Simulation summary

We ran HSE06 on r2SCAN geometries on c-Si (Fd-3m) at a substitutional Zn doping level of 7.7×10²⁰ cm⁻³ (atomic fraction 1.56%) (periodic dopants in charge state q = 0, undoped lattice parameters from r2SCAN, w/o SOC) (remark: not checked against measurements; unreliable, as the coarse k-mesh may polarize the carriers falsely; its carriers are neither clearly free nor bound) and found that its magnetic moment per impurity atom is 2 Bohr magnetons, its μ(Zn) is 0.15 Bohr magnetons and its local magnetic moment on the neighbors of Zn is 0.34 Bohr magnetons.
When the band of the antisymmetric deformation of CH3 bonded to N (mixed with the umbrella of CH3 bonded to N; 17 modes per cell) at the reacting site after the step Hf(NMe2)4 → Hf(NMe2)3* + NMe2* on AlN(101̄0) (bare) (0.9 nm² per periodic cell) is calculated with PBEsol (remark: not checked against measurements; the product may have lower forms), the IR intensity per cell from the dynamic dipole normal to the surface is 26 km/mol.